crystal; symmetry; case; functional; remark; result
TiCu2; Fd-3m; Mn substituting for Cu, 1 in 16; HISS; doubtful; net spin moment of the cell 23.87 μB
InAlN2; Cm; neutral vacant indium site (site 3 of 3), 32-atom cell; DFT (r2SCAN); -; "net spin moment of the cell 3 μB; largest spin moment on one atom 0.649 μB"
LaYO2Te; I4mm; As substituting for Te, 1 in 5; DFT (LDA); doubtful; net spin moment of the cell 0.264 μB
BSeS; P-1; arsenic-on-selenium substitution, 1 in 12; r2SCAN+D3(BJ); -; "net spin moment of the cell 1 μB; largest spin moment on one atom 0.207 μB"
LaHCl2; P6_3/mmc; neutral vacant lanthanum site, 32-atom cell; MVS; -; net spin moment of the cell 1 μB
SrV3O7; Pmmn; Fe substituting for V (10-fold site), 1 in 12; r2SCAN+rVV10; -; "net spin moment of the cell 15 μB; largest spin moment on one atom 3.573 μB"
SrZnB2O5; C2; neutral boron interstitial, 27-atom cell; DFT (r2SCAN); -; "net spin moment of the cell 1 μB; largest spin moment on one atom 0.247 μB"
GaAl5As5Sb; P3m1; neutral arsenic-on-aluminum antisite (site 1 of 5), 48-atom cell; DFT (LDA); -; "net spin moment of the cell 0.000 μB; largest spin moment on one atom 0.000 μB"
Ba4N2HBr; R-3m; neutral H vacancy, 32-atom cell; SCAN+rVV10; -; "net spin moment of the cell 1 μB; largest spin moment on one atom 0.034 μB"
Ta2VO6; P4_2/mnm; manganese-on-vanadium substitution, 1 in 4; DFT (r2SCAN); not the ground state; "net spin moment of the cell 14 μB; largest spin moment on one atom 4.305 μB"
zircon-type ZrSiO4; -; magnesium-on-silicon substitution, 1 in 6; SCAN; -; "net spin moment of the cell 2 μB; largest spin moment on one atom 0.298 μB"
K2NaInP2; C2/c; neutral vacant potassium site, 24-atom cell; DFT (r2SCAN); -; "net spin moment of the cell 0.947 μB; largest spin moment on one atom 0.097 μB"